DFT results

A Mo atom (bonded to 6 C) of intact adsorbed Mo(CO)6 on bare AlN(10-10) (coverage 1.08 per nm²) was studied in r²SCAN+rVV10 (remark: a bond of the surface opens), where its Mo-C bond length (min) equals 1.95 angstrom, its length of the longest molybdenum–carbon bond equals 2.22 angstrom and its height relative to the topmost heavy atom of the surface before adsorption equals 3.0 angstrom.